Computed values

When one impact of a neutral 50 eV Ar atom on hydroxylated m-HfO2(-111) (terminal OH 2.3 nm⁻², bridging OH 2.3 nm⁻²) with 4.6 nm⁻² of OH then replaced by F (incident along the normal, aimed at a point 0.1 Å from the highest Hf atom, on a line that passes 1.88 Å from F 0.6 Å above the top and 0.10 Å from Hf 0.4 Å below the top, slab at 0 K) is calculated with r2SCAN molecular dynamics (remark: the pseudopotentials make the closest collision's repulsion too high; one trajectory, not a mean), the max. Ar depth relative to the highest host atom (positive below, negative above) is -0.92 Å, the closest approach d_min of the incident particle to any F atom is 2.01 Å, the closest approach d_min of the incident particle to any Hf atom is 1.37 Å, the closest approach d_min of the incident particle to any O atom is 2.34 Å, the max. recoil KE of any O slab atom is 4.56 eV and the max. recoil KE of any Hf slab atom is 25.55 eV. When the band of the O-H stretch of hydrogen-bonded OH bonded to Hf (one mode per cell) at the reacting site after the step O-Hf(C5H5)(NMe2)(OH)* + H2O → O-Hf(C5H5)(OH)2* + HNMe2 (earlier: HfCp(NMe2)3 binds at O-H and loses NMe2 as HNMe2, then H2O replaces the grafted group's NMe2 with OH, releasing HNMe2) on α-cristobalite SiO2(101) with 4.9 single silanols per nm² (1.6 nm² cell) is calculated with r2SCAN+rVV10 (remark: the product may have lower forms), the bond length averaged over the stretching bonds is 0.968 Å, the bond-parallel Cartesian force constant k∥ between the two bonded atoms is 46.4 eV/Å² and the H···O H-bond distance is 2.01 Å. We ran rev-vdW-DF2 on loss of one F atom from adsorbed AlF2 to the surface, forming AlF* and F*, on Al-terminated NiAl(100) (remark: this method missed its lab check) and found that its transition-state energy relative to the adsorbed reactant is 0.40 eV. When an O atom (bonded to 1 Ga and 3 Zn; 2.82 Å from the defect) at an O vacancy with one H 2.6 Å away (charge -1; as H on metal; the missing O was bonded to 1 Ga and 2 Zn; the metals nearest to the vacant site are Zn at 1.4 Å, Zn at 1.5 Å, Zn at 1.8 Å, Ga at 2.5 Å and Zn at 2.9 Å) in amorphous GaZnO_x (Ga/Zn = 1/5) is calculated with DFT (r2SCAN) (remark: not checked against measurements; a learned potential made the glass; it may ionize in a larger cell; metals trap two of the electrons, and in HSE06 such forms are almost never as stable as charge +1; without the cell's charged background, about 0.2 eV higher per unit of positive charge; with the core hole its sign may differ), the O 1s binding energy shift in the initial-state approximation, relative to the O mean in the pristine film is 0.44 eV and the initial-state oxygen 1s core-electron binding energy minus that of the same atom without the defect is 0.27 eV.